First-principles data

Compound & Theory & Remark & Result \\
\hline
NiSi2(111) contact on Rb2SnCl6(110) & r2SCAN+rVV10 with HSE06 band edges & this method failed a lab check: a barrier's change between two metals on one substrate & electron barrier height 0.12 eV; hole barrier height 3.65 eV \\
NbIr(101)/Sb2TeSe2(0001) interface & r2SCAN+rVV10 & - & shortest distance across the interface 2.65 Å \\
SiTe2(01-11)/SrTiO3(100) interface & r2SCAN+rVV10 & - & shortest distance across the interface 3.03 Å; interface dipole (ID) -0.56 eV \\
Pt(111) contact on TeO2(101) & r2SCAN+rVV10 with HSE06 band edges & this method failed a lab check: a barrier's change between two metals on one substrate & electron barrier height 1.99 eV; hole barrier height 2.14 eV \\
V3B2 on GaN(000-1) & r²SCAN & - & interface energy E_int 2.02 J/m² \\
Pmmn Ag3Sn(001) on Pnma SnSe(100) & r2SCAN+rVV10 with HSE06 band edges & this method failed a lab check: a barrier's change between two metals on one substrate & electron barrier height 0.30 eV; hole barrier height 0.68 eV \\
TiRu(100)/Ca4Bi2O(001) interface & r2SCAN+rVV10 & - & shortest distance across the interface 2.60 Å; interface dipole (ID) 0.84 eV \\
P-3m1 PtSe2(0001) on R3m MoS2(0001) & r2SCAN+rVV10 & - & shortest distance across the interface 3.42 Å; interface dipole (ID) -0.04 eV \\